| Compound | System | Functional | Remark | Result |
|---|---|---|---|---|
| diffusion of S along the coincidence interface between Rh(111) and Ti-terminated TiN(111) | 16:13 lattice match, 13.9° rotation, strains of -0.4% and -0.4% in TiN | DFT-PBEsol | the same calculation in r2SCAN missed its lab check; an idealized interface | energy barrier for S interstitial or interstitialcy migration along [-101] 2.05 eV; energy barrier for S interstitial or interstitialcy migration along [1-21] 2.05 eV |
| S diffusion along the Σ13 (320)[001] symmetric tilt grain boundary in fcc Cu | - | DFT-r2SCAN | this method missed its lab check; may depend on the cell's width | energy barrier for S interstitial or interstitialcy migration along [001] 0.96 eV; energy barrier for S interstitial or interstitialcy migration along [2-30] 1.31 eV |